DFT results

## amorphous In-Zn-O with In:Zn = 2:1, Zn atom (bonded to 5 O; 3.81 Å from the defect) at an O vacancy (charge +2; the missing O was bonded to 4 In; nearest metals In at 2.1 Å, In at 2.3 Å, In at 2.5 Å, In at 2.6 Å and In at 3.3 Å)
DFT (r2SCAN) results
remark: not checked against measurements; a learned potential made the glass; without the cell's charged background, about 0.2 eV higher per unit of positive charge; with the core hole its sign may differ
ΔEB(Zn 1s, initial state) with respect to the pristine-film Zn average: -0.11 eV
initial-state contribution to the Zn 1s binding energy shift, referenced to the same atom with no defect present: 0.07 eV

## the aqueous cleavage of the Y-O bond of Y(OH)2(H2O)-OSi(OH)3 (a cluster model of a silicate of Y) by HF2⁻, 3 further explicit waters, etchant at 1 mol/L, a path on which the metal first binds the new group
LC-ωPBE-D3(BJ)/SMD//B3LYP-D4 results
remark: this method missed its lab check; the change with temperature is unreliable; the metal has fewer neighbors than in many solids, so may react far more easily than its film; the metal may hold too few waters; ωB97M-V's barriers on metals are below measured ones; forms with a further bridge, which can be much lower, were left out
log10 of the reaction rate per bond in 1/s from the Eyring equation at 80 °C with 1 M etchant: 8.0